Computed values

DFT-r2SCAN gives Ti6PtIn (Pm-3, cubic) (at 6 GPa) a DOS within ~0.2 eV of EF of 1.047 states/eV per atom.
WC predicts that Pd2Ge3 (P63/mmc) has a DOS within ~0.2 eV of EF of 0.348 states/eV per atom.
r2SCAN+rVV10 predicts that CdSnMg2O4 (Pmm2) has a volume of 16 Å³/atom.
DFT-r2SCAN predicts that HfTi3O8 (Cm, monoclinic) (+2% biaxial strain in the (100) plane) has a volume of 12 Å³/atom.
SevenNet-l3i5+D3(BJ) (machine-learned potential) gives ZnSiO3 (Pnma, orthorhombic) an incompressibility of 268 GPa. As measured, ZnSiO3 (clinopyroxene P21/c) has a bulk modulus of 68 GPa (high-pressure phase).
optPBE-vdW predicts that Cd2InSbO6 (R3, rhombohedral) has an incompressibility of 138 GPa.
PBEsol+DMFT predicts that CaSrCrSnO6 (F-43m, cubic) has a calculated bandgap of 0.4 eV.
DFT-HSE06 gives an atomically thin sheet of Hf4ZrSe10 (+3% biaxial strain in its plane) an ionization potential (IP) of 6.5 eV.
DFT-PBEsol gives NiAgAl3 (Cm) (on the lattice of NiAgIr3) an average distance from each atom to its closest neighbor of 2.513 Å and an average distance from the Al site to its 12 nearest neighbors of 2.723 Å.
DFT-r2SCAN predicts that Ge7C (Pm, monoclinic) has a ΔEf of 0.3 eV/atom.
mBEEF gives BeHgGe2N4 (C222, orthorhombic) a volume of 16 Å³/atom.
OFR2 gives Pb2HfNbO6 (I4mm, tetragonal) (remark: doubtful: it includes the strain energy of another functional's geometry) a relative total energy (P4/mmm phase taken as zero) of 2.99 meV atom⁻¹.